## HgZnS2 (Pna21)
r2SCAN+rVV10 results
calculated E_gap: 1.07 eV

## LiCa₂RhH₅ (P4/mmm)
DFT-r2SCAN results
modulus of rigidity: 44 GPa
E-modulus: 107 GPa

## MgZn₂GaN₃ (Cm)
DFT-r2SCAN results
modulus of rigidity: 77 GPa
E-modulus: 198 GPa

## Mg2VO3 (P-3m1)
r2SCAN+U results
total magnetic moment per atom: 0.00 μ_B/atom